1. Si(111), with one F on each top Si atom, etch step (*Si)3Si• + SF4(g) → (*Si)3SiF + SF3(g) (the dangling bond taking F from SF4), 1.15 nm² cell: transition-state theory on HSE06-D3(BJ)//r2SCAN+rVV10 (remark: this method missed its lab check on barriers; semilocal DFT tends to lower or remove radicals' barriers) log10 of the rate of crossing the barrier in s⁻¹ (from the gas at 1 Torr, per free site, 25 °C) 1.7, log10 of the rate of crossing the barrier in s⁻¹ (from the gas at 1 Torr, per free site, 250 °C) 1.8, log10 of the rate of crossing the barrier in s⁻¹ (from the gas at 1 Torr, per free site, 600 °C) 2.1, log10 of the rate constant of crossing the barrier in s⁻¹ (from the adsorbed state, 25 °C) 8.6, log10 of the rate constant of crossing the barrier in s⁻¹ (from the adsorbed state, 250 °C) 10.4, log10 of the rate constant of crossing the barrier in s⁻¹ (from the adsorbed state, 600 °C) 11.4